Simulation summary

crystal & symmetry & theory & remark & formation energy [eV/atom] & observed \\
\hline
Li2HgCrF7 & Ima2 & PBE+U & - & -2.70 & - \\
wurtzite GaSb & - & PBE & doubtful: it includes the strain energy of another functional's geometry & -0.15 & GaSb (F-43m): formation enthalpy -41.8 kJ/mol (298 K) \\
ordered Ba$_{0.5}$Sr$_{0.5}$HfO$_{3}$ & P4/mmm & PBEsol & - & -3.58 & - \\
Ge1 Sb2 Se1 Te3 & Imm2, orthorhombic & PET-OMAD-S (machine-learned potential) & - & -0.03 & - \\
ordered Sn$_{0.75}$Ge$_{0.25}$O & Cm, monoclinic & MACE-MPA-0 (machine-learned potential) & doubtful: it includes the strain energy of another functional's geometry & -1.33 & - \\
Hf1 Nb1 O4 & P$\bar{4}$m2, tetragonal & PBEsol & - & -2.97 & - \\
Ba1 Hf1 O6 Sr1 Zr1 & P4/mmm, tetragonal & r2SCAN & - & -3.68 & - \\
ordered Sn$_{0.5}$Si$_{0.5}$O$_{2}$ & I4$_{1}$md, tetragonal & MACE-MPA-0+D3(BJ) (machine-learned potential) & - & -2.29 & - \\
Cd2 Se3 Te1 Zn2 & Fmm2, orthorhombic & LDA & - & -0.53 & - \\
lanthanum rhodium silicide LaRhSi$_{3}$ & I4mm, tetragonal & RPBE & - & -0.79 & - \\
lanthanum scandium gallium oxide La$_{2}$ScGaO$_{6}$ & P4/mmm, tetragonal & MACE-MPA-0 (machine-learned potential) & - & -3.14 & - \\
Hg2Be3S2Se3 & R3m & r2SCAN & doubtful: it includes the strain energy of another functional's geometry & -0.57 & - \\